DFT results

| crystal | space group | theory | result |
|---|---|---|---|
| tetragonal CuPt<sub>2</sub>Mn | P4/mmm | r2SCAN meta-GGA | ΔH<sub>f</sub> -0.5 eV per atom |
| Na2VCl6 | P21/c | r²SCAN+U | 3d-projected electron count per V site in the occupied bands 3.3; VBM-referenced center of mass of the occupied V 3d partial DOS -2.57 eV; 3p-projected electron count per Cl site in the occupied bands 5.5; VBM-referenced center of mass of the occupied Cl 3p partial DOS -1.83 eV |